Formula  Space group  System  Method  Remark  me* [mₑ]
TiGeTe₆  C2/m  2D sheet, 2 layers  HSE06+D3(BJ)  -  0.12
SnPb₃SSe₃  Cm  -  r²SCAN  -  0.20
Ti2SnO6  P-31m  -  r2SCAN+D3(BJ)-ATM  -  0.85
Bi2S2Se  Immm  -  EV93  doubtful  0.21
Mg₂SeTe  R-3m  -  TASK  -  0.30
Na2AgAsS4  Pmn21  -  PBEsol  -  0.31
ZrHf₂S₄Se₂  Cm  2D sheet, 1 layer  MGGAC  doubtful  0.47
CaMg₃F₈ (calcium magnesium fluoride)  Pm-3m  -  rSCAN  -  0.51
AlGaSeS  P3m1  -  HSE06+D3  -  0.55
Zn₂Mg₃SSe₄  C2  -  PBEsol  -  0.16
RuSn₂HfBa₄O₁₂  R-3m  -  PBEsol  doubtful  4.06
AlGaGeO5  Cmc21  -  PBEsol  -  0.32
CaSn₂S₅ (calcium tin sulfide)  Pmmn  -  N12  -  0.34
Ga8N2As3PSb2  C2  -  r²SCAN  -  0.07
InGaS₃ (indium gallium sulfide)  Cmc2₁  -  HLE17  -  0.30
TaVSe₅ (tantalum vanadium selenide)  Pmn2₁  -  rev-vdW-DF2  doubtful: the gap is so narrow that the bands may be inverted  0.91
BaN₃Cl  P2₁/m  -  mBEEF  -  1.13
FrKI₂ (francium potassium iodide)  R-3m  -  r²SCAN  -  0.34
Sn₅PbSe₅S  Cm  -  r²SCAN  doubtful: the gap is so narrow that the bands may be inverted  0.18
Y2CBr2  R-3m  sheet, 1 layer  optB88-vdW  -  0.34
TaScCaBaO₆  F-43m  -  HLE16  -  0.73
In₂Rb₂As₂O  C2/m  -  vdW-DF3-opt2  -  0.13
TlLi₂ICl₂  I-42m  -  mBEEF  doubtful  1.52
LiSr₄Bi₃O₁₂ (lithium strontium bismuth oxide)  Im-3m  -  r²SCAN  -  0.33
BaRa₃Te₄ (barium radium telluride)  Pm-3m  -  mTASK  -  0.41
K₂HfZrO₆ (potassium hafnium zirconium oxide)  Cm  -  TASK  -  1.22
SnCdGe₂O₆  C2/c  -  LDA  -  0.92
SrAl₂Te₄ (strontium aluminum telluride)  P4/nbm  -  LDA  -  0.25
Li-Ba-Bi compound Li₄BaBi₂  R-3m  -  r2SCAN+D3(BJ)  -  0.38
Cu₃ScIn₂O₆ (copper scandium indium oxide)  C2/m  -  AM05  -  0.59
RbMgAgTe2  I-4m2  -  HISS+SOC  -  0.19
Tl₂ReBr₆ (thallium rhenium bromide)  C2/m  -  r2SCAN+rVV10  not the ground state  0.82